Computed values

When the surface reaction Mo(C₆H₆)₂_ads → Mo(C₆H₆)_ads + C₆H₆_ads on Mo(110) with a H precoverage of 11.4 × 10¹⁴ atoms/cm² (A = 1.75 nm²) is calculated with harmonic transition-state theory on rev-vdW-DF2 (remark: this method missed its lab check on clean surfaces' barriers; DFT didn't follow the whole path; may be too fast, as any rise to the separated fragments isn't counted), the log10(k_1/s⁻¹), forward step, T = 200 °C is 0.5, the log10(k_1/s⁻¹), forward step, T = 300 °C is 2.5 and the log10(k_1/s⁻¹), forward step, T = 400 °C is 3.9.

When the reaction RuO(dmpd)* → Ru(dmpd)* + O* on Ru(10-11) (dmpd: 2,4-dimethylpentadienyl) is calculated with harmonic transition-state theory on optB88-vdW//rev-vdW-DF2 (remark: the same calculation in rev-vdW-DF2 missed its lab check on barriers), the log10(k_1/s⁻¹), forward step, T = 200 °C is 10.3, the log10(k_1/s⁻¹), forward step, T = 300 °C is 10.8, the log10(k_1/s⁻¹), forward step, T = 400 °C is 11.1 and the log10 of the reverse rate constant in s⁻¹ at 300 °C, per site at unit coverages is 6.8.